When a free-standing 2D crystal of ordered SnS1.5Se0.5 is calculated with r²SCAN (remark: doubtful), the E_vac − E_VBM is 6.5 eV.